SrCaSn2O6 [Fm-3m]
functional: PET-MAD-S 1.6 (machine-learned potential)
V/N: 13.2 Å³/atom

Al2GaScO6 [R32], ordered, space group R32, 25% unlike pairs
functional: SevenNet-l3i5 (machine-learned potential)
V/N: 9.9 Å³/atom

BiSbTe3, nanosheet, biaxially strained in plane by +1%
functional: HSE06@PBE
conduction band minimum below the vacuum level: 4.24 eV

ZnMgSe2 [P-4m2], biaxially strained by -0.5% in the (100) plane
functional: LAK
calculated min. direct gap: 2.759 eV